[GGA-PBEsol] Zn2IrY8 (110) (No. 12), 14.5 Å thin film: surface formation energy = 1.11 J m-2
[r²SCAN] Rb4PtAs2 (R-3m), (11-20) surface, 8.7 Å film: surface formation energy = 0.30 J m-2